First-principles data

HfCuGa5 in P4/mmm; r²SCAN; bare Drude plasma energy 6.38 eV; smallest principal value of unscreened ħω_p 5.98 eV; energy of the lowest-lying plasmon 14.52 eV; plasmonic figure of merit −ε′/ε″ at 633 nm 0.39; solar absorptance of an opaque sample 29 %; fraction of daylight transmitted by a 10-nm-thick film 16 %
AsBiHg in Cmcm; r²SCAN+rVV10; bare Drude plasma energy 5.65 eV; smallest principal value of unscreened ħω_p 3.24 eV; energy of the lowest-lying plasmon 12.51 eV; plasmonic figure of merit −ε′/ε″ at 633 nm 1.3; solar absorptance of an opaque sample 21 %; fraction of daylight transmitted by a 10-nm-thick film 16 %
B₂CPu in R-3m; r²SCAN; bare Drude plasma energy 1.72 eV; smallest principal value of unscreened ħω_p 1.36 eV; energy of the lowest-lying plasmon 17.75 eV; solar absorptance of an opaque sample 53 %; fraction of daylight transmitted by a 10-nm-thick film 30 %; spectral extent of optical hyperbolicity 0.00 eV
NiRuScZn in F-43m; r²SCAN; bare Drude plasma energy 5.02 eV; energy of the lowest-lying plasmon 14.18 eV; plasmonic figure of merit −ε′/ε″ at 633 nm 0.10; solar absorptance of an opaque sample 41 %; fraction of daylight transmitted by a 10-nm-thick film 27 %; mean imaginary dielectric constant ε₂ due to interband transitions at wavelengths of 800 to 2500 nm 32
MoAlSi in Fdd2; r²SCAN; bare Drude plasma energy 3.37 eV; smallest principal value of unscreened ħω_p 2.95 eV; energy of the lowest-lying plasmon 20.31 eV; solar absorptance of an opaque sample 55 %; fraction of daylight transmitted by a 10-nm-thick film 24 %; spectral extent of optical hyperbolicity 0.00 eV
Al₅NiRu₄ in P4/mmm; r²SCAN; bare Drude plasma energy 5.99 eV; smallest principal value of unscreened ħω_p 4.71 eV; energy of the lowest-lying plasmon 22.94 eV; plasmonic figure of merit −ε′/ε″ at 633 nm 0.44; solar absorptance of an opaque sample 36 %; fraction of daylight transmitted by a 10-nm-thick film 49 %
NiPdSi₂ in P2₁/m; r²SCAN; bare Drude plasma energy 5.20 eV; smallest principal value of unscreened ħω_p 4.84 eV; energy of the lowest-lying plasmon 19.90 eV; solar absorptance of an opaque sample 46 %; fraction of daylight transmitted by a 10-nm-thick film 25 %; spectral extent of optical hyperbolicity 0.00 eV
La₂Pd₆Si in P-3m1; r²SCAN; bare Drude plasma energy 3.68 eV; smallest principal value of unscreened ħω_p 2.83 eV; energy of the lowest-lying plasmon 10.83 eV; solar absorptance of an opaque sample 46 %; fraction of daylight transmitted by a 10-nm-thick film 24 %; spectral extent of optical hyperbolicity 0.00 eV
B₂C₂Ho in P4/mbm; r²SCAN; bare Drude plasma energy 5.32 eV; energy of the lowest-lying plasmon 1.70 eV; extent of the optically clear region above the plasmon energy 0.00 eV; solar absorptance of an opaque sample 47 %; fraction of daylight transmitted by a 10-nm-thick film 65 %; spectral extent of optical hyperbolicity 0.14 eV
Ir₃Rh₃Ti₂ in Pmmm; r²SCAN; bare Drude plasma energy 5.91 eV; smallest principal value of unscreened ħω_p 5.31 eV; energy of the lowest-lying plasmon 12.01 eV; solar absorptance of an opaque sample 35 %; fraction of daylight transmitted by a 10-nm-thick film 8 %; spectral extent of optical hyperbolicity 0.00 eV
Se₈Sn₄Sr in R-3m; r²SCAN+rVV10; bare Drude plasma energy 2.42 eV; smallest principal value of unscreened ħω_p 1.26 eV; energy of the lowest-lying plasmon 1.05 eV; extent of the optically clear region above the plasmon energy 0.00 eV; solar absorptance of an opaque sample 73 %; fraction of daylight transmitted by a 10-nm-thick film 65 %
Mg₄Sc in I4/mmm; r²SCAN; bare Drude plasma energy 4.84 eV; smallest principal value of unscreened ħω_p 4.47 eV; energy of the lowest-lying plasmon 11.64 eV; plasmonic figure of merit −ε′/ε″ at 633 nm 0.72; solar absorptance of an opaque sample 27 %; fraction of daylight transmitted by a 10-nm-thick film 19 %